Calculated properties

Q: What does HSE06-D3(BJ)//r2SCAN+rVV10 with a CCSD(T) cluster correction give for the etch step (*O)3SiCl + HF(g) + HF(g) → (*O)2SiClF + *OH + HF(g) (HF breaking the Si-O back bond, with a second HF as the proton's relay) on Cl/α-cristobalite SiO2(101) at a coverage of 4.9 nm⁻² (lateral cell size: 1.63 nm²) (remark: not checked against measurements; a better way to the gas may need less)?
A: The desorption energy E_des of the volatile product is 0.15 eV.

Q: What does HSE06-D3(BJ)//r2SCAN+rVV10 give for the reaction O-H* + O-ZrCl3* → (O)2ZrCl2* + HCl (later ligand exchange; following O-H* + ZrCl4 → O-ZrCl3* + HCl; the grafted Zr is bonded to one O and two OH of the surface) on hydroxylated hexagonal La2O3(0001), with 10.0 OH per nm² (1.20 nm² cell) (remark: not checked against measurements; may be largely strain; other bonds change too)?
A: The reaction energy with products at infinite separation is 2.40 eV, the ΔE(ads. products), pre-desorption reaction energy is 1.51 eV and the energy of desorption of the gaseous product is 0.89 eV.

Q: What does ωB97M-V/C-PCM//B3LYP-D4 give for the aqueous oxidation of the Si-Si bond of SiF3-SiH2PH2 (a cluster model of phosphorus-doped silicon) by HO2⁻ (with 3 extra water molecules treated explicitly, 1 mol L⁻¹ etchant, oxidation via a multistep mechanism) (remark: this method missed its lab check)?
A: The relative Gibbs energy of the pre-reactive complex (25 °C, separated reactants as zero) is 18.2 kJ/mol, the ΔG(INT) vs. separated reactants (adduct, 25 °C) is -65.2 kJ/mol, the Gibbs energy of the second transition state relative to the separated reactants (2 Si-O bonds form, Si-Si breaks, O-O breaks and H transfer, 25 °C) is -26.0 kJ/mol and the Gibbs free energy of the product complex relative to the separated reactants at 25 °C is -613.5 kJ/mol.

Q: What does HSE06 give for an O-site vacancy paired with Zr-site La in ZrSiO4 (I41/amd, no. 141) (charge 0, spin 1/2, about Cs symmetry, nucleus: Zr with 8 O at 2.10 to 2.28 Å, 3.64 Å from the atom with the most spin) (remark: this charge is never the stable one; the isotropic part lacks core polarization)?
A: The ⁹¹Zr dipolar hyperfine term T (A∥ = a_iso + 2T) is -2.33 MHz.